Computed values

| crystal | system | theory | remark | result |
|---|---|---|---|---|
| amorphous InGaZnO4 (cooled at 270 K/ps) | O atom (bonded to 1 Ga and 2 Zn at 1.84 to 1.92 Å), defect-free, quenched sample 1 | HSE06 on r2SCAN geometries | such values missed their lab check; a learned potential made the glass | oxygen-17 quadrupolar coupling C_Q 5.01 MHz |
| amorphous phase of In-Ga-Zn-O with 3:1:2 cation stoichiometry | O atom (bonded to 3 In and 1 Zn; 2.86 Å from the defect) at interstitial H (charge -1; as a hydroxyl; nearest metals Zn at 2.4 Å, Zn at 2.4 Å, In at 2.6 Å, In at 2.7 Å and In at 2.9 Å) | LAK on r2SCAN geometries | such values missed their lab check; a learned potential made the glass; the structure isn't a minimum in HSE06; it may ionize in a larger cell; metals trap two of the electrons, and in HSE06 such forms are almost never as stable as charge +1; includes a lasting rearrangement of the glass | oxygen-17 quadrupolar coupling C_Q -1.33 MHz |
| amorphous phase of In-Ga-Zn-O with 5:1:6 cation stoichiometry | O atom (neighbours Ga at 1.88 Å (which has 4 O), In at 2.11 Å (5 O), In at 2.25 Å (6 O); 3.24 Å from the defect) at an O vacancy holding one H (charge -1; as H on metal; the missing O was bonded to 2 In and 2 Zn; nearest metals Zn at 2.0 Å, Zn at 2.1 Å, In at 2.1 Å, In at 2.3 Å and In at 3.7 Å) | LAK on r2SCAN geometries | such values missed their lab check; a learned potential made the glass; metals trap two of the electrons, and in HSE06 such forms are almost never as stable as charge +1; includes a lasting rearrangement of the glass | oxygen-17 quadrupolar coupling C_Q 2.34 MHz; asymmetry parameter η of the electric field gradient tensor 0.70 |
| amorphous In-Ga-Zn oxide (In:Ga:Zn = 10:1:1) | O atom (bonded to 3 In and 1 Zn at 2.12 to 2.32 Å), defect-free, quenched sample 1 | LAK on r2SCAN geometries | such values missed their lab check; a learned potential made the glass; the sign means little, as η is near 1 | oxygen-17 quadrupolar coupling C_Q 2.12 MHz |
| amorphous form of Ga2O3 | O atom (bonded to 3 Ga at 1.80 to 1.91 Å), defect-free, melt-quenched sample 4 | HSE06 on r2SCAN geometries | such values missed their lab check; a learned potential made the glass | oxygen-17 quadrupolar coupling C_Q 5.35 MHz |
| amorphous phase of In-Ga-Zn-O with 5:1:3 cation stoichiometry | O atom (bonded to 3 In and 1 Zn; 3.70 Å from the defect) at interstitial H (charge +1; as a hydroxyl; nearest metals In at 2.5 Å, In at 2.5 Å, In at 3.0 Å, In at 3.0 Å and In at 3.0 Å) | HSE06 on r2SCAN geometries | such values missed their lab check; a learned potential made the glass | oxygen-17 quadrupolar coupling C_Q -1.31 MHz |
| amorphous phase of In-Ga-Zn-O with 1:1:2 cation stoichiometry | O atom (bonded to 2 In and 1 Zn; 2.64 Å from the defect) at an O vacancy (charge +2; the missing O was bonded to 2 In and 1 Ga; nearest metals In at 2.2 Å, Ga at 2.5 Å, In at 2.5 Å, Zn at 3.4 Å and In at 3.9 Å) | LAK on r2SCAN geometries | such values missed their lab check; a learned potential made the glass; includes a lasting rearrangement of the glass | oxygen-17 quadrupolar coupling C_Q 4.59 MHz |
| amorphous phase of In-Ga-Zn-O with 2:3:1 cation stoichiometry | O atom (bonded to 3 Ga; 3.87 Å from the defect) at interstitial H (charge +1; as a hydroxyl; nearest metals Ga at 2.4 Å, Ga at 2.7 Å, In at 2.7 Å, Zn at 2.8 Å and Ga at 2.9 Å) | LAK on r2SCAN geometries | such values missed their lab check; a learned potential made the glass | oxygen-17 quadrupolar coupling C_Q 4.63 MHz |
| amorphous In-Zn-O with In:Zn = 5:1 | O atom (bonded to 3 In; 3.49 Å from the defect) at interstitial H (charge +1; as a hydroxyl; nearest metals In at 2.4 Å, Zn at 2.5 Å, In at 2.6 Å, Zn at 2.9 Å and In at 3.2 Å) | LAK on r2SCAN geometries | such values missed their lab check; a learned potential made the glass | oxygen-17 quadrupolar coupling C_Q 4.06 MHz |
| amorphous phase of In-Ga-Zn-O with 1:3:2 cation stoichiometry | O atom (bonded to 2 Ga and 2 Zn at 1.89 to 2.25 Å), defect-free, melt-quenched sample 4 | LAK on r2SCAN geometries | such values missed their lab check; a learned potential made the glass | oxygen-17 quadrupolar coupling C_Q -2.29 MHz |
| amorphous In-Ga-Zn oxide (In:Ga:Zn = 3:1:1) | O atom (bonded to 4 In; 3.59 Å from the defect) at an O vacancy (charge +2; the missing O was bonded to 2 In and 2 Zn; nearest metals In at 2.2 Å, In at 2.3 Å, Zn at 2.4 Å, Zn at 2.8 Å and Zn at 3.0 Å) | r²SCAN | such values missed their lab check; a learned potential made the glass | oxygen-17 quadrupolar coupling C_Q 1.50 MHz; asymmetry parameter η of the electric field gradient tensor 0.70 |
| amorphous phase of In-Ga-Zn-O with 4:2:3 cation stoichiometry | O atom (bonded to 1 In, 2 Ga and 1 Zn; 2.81 Å from the defect) at an O vacancy holding two H (charge +2; as one H on metal and a hydroxyl; the missing O was bonded to 1 In, 1 Ga and 2 Zn; nearest metals Ga at 1.8 Å, Zn at 2.1 Å, In at 2.5 Å, Zn at 2.9 Å and Zn at 3.5 Å) | HSE06 on r2SCAN geometries | such values missed their lab check; a learned potential made the glass | oxygen-17 quadrupolar coupling C_Q 4.46 MHz |
| amorphous phase of In-Ga-Zn-O with 4:1:1 cation stoichiometry | O atom (bonded to 4 In; 2.56 Å from the defect) at interstitial H (charge -1; as H on metal; nearest metals In at 1.8 Å, In at 2.0 Å, In at 2.4 Å, In at 3.2 Å and In at 3.6 Å) | LAK on r2SCAN geometries | such values missed their lab check; a learned potential made the glass; the structure isn't a minimum in HSE06; usually not the lowest form at this charge; includes a lasting rearrangement of the glass | oxygen-17 quadrupolar coupling C_Q -1.24 MHz |
| amorphous In-Ga-Zn oxide (In:Ga:Zn = 2:1:2) | O atom (neighbours Zn at 1.98 Å (which has 4 O), Zn at 2.03 Å (5 O), In at 2.15 Å (6 O), In at 2.23 Å (5 O); 2.99 Å from the defect) at interstitial H (charge -1; as H on metal; nearest metals Zn at 1.8 Å, In at 1.8 Å, Zn at 3.0 Å, Ga at 3.0 Å and In at 3.0 Å) | HSE06 on r2SCAN geometries | such values missed their lab check; a learned potential made the glass; usually not the lowest form at this charge; includes a lasting rearrangement of the glass | oxygen-17 quadrupolar coupling C_Q 2.06 MHz; asymmetry parameter η of the electric field gradient tensor 0.62 |
| amorphous In-Zn-O with In:Zn = 1:3 | O atom (bonded to 2 In and 2 Zn; 3.01 Å from the defect) at an O vacancy (charge 0; the missing O was bonded to 2 In and 2 Zn; nearest metals In at 1.4 Å, Zn at 2.1 Å, In at 2.7 Å, Zn at 3.2 Å and Zn at 3.3 Å) | HSE06 on r2SCAN geometries | such values missed their lab check; a learned potential made the glass; includes a lasting rearrangement of the glass | oxygen-17 quadrupolar coupling C_Q 3.86 MHz |
| amorphous In-Ga-O with In:Ga = 3:1 | O atom (bonded to 2 In and 1 Ga; 1.62 Å from the defect) at interstitial H (charge -1; as a hydroxyl; nearest metals In at 2.4 Å, In at 2.5 Å, In at 2.6 Å, Ga at 2.9 Å and In at 2.9 Å) | LAK on r2SCAN geometries | such values missed their lab check; a learned potential made the glass; it may ionize in a larger cell; metals trap two of the electrons, and in HSE06 such forms are almost never as stable as charge +1 | oxygen-17 quadrupolar coupling C_Q 3.62 MHz |
| amorphous In2O3 | O atom (bonded to 3 In; 2.91 Å from the defect) at interstitial H (charge +1; as a hydroxyl; nearest metals In at 2.5 Å, In at 2.5 Å, In at 2.7 Å, In at 2.8 Å and In at 2.9 Å) | r²SCAN | such values missed their lab check; a learned potential made the glass | oxygen-17 quadrupolar coupling C_Q 3.72 MHz; asymmetry parameter η of the electric field gradient tensor 0.11 |
| amorphous In-Zn-O with In:Zn = 1:1 | O atom (neighbours In at 2.07 Å (which has 5 O), Zn at 2.12 Å (4 O), In at 2.21 Å (6 O), In at 2.55 Å (5 O); 2.93 Å from the defect) at an O vacancy (charge +2; the missing O was bonded to 3 In; nearest metals In at 1.9 Å, In at 2.1 Å, In at 2.6 Å, Zn at 2.9 Å and Zn at 3.3 Å) | LAK on r2SCAN geometries | such values missed their lab check; a learned potential made the glass | oxygen-17 quadrupolar coupling C_Q -2.43 MHz; asymmetry parameter η of the electric field gradient tensor 0.62 |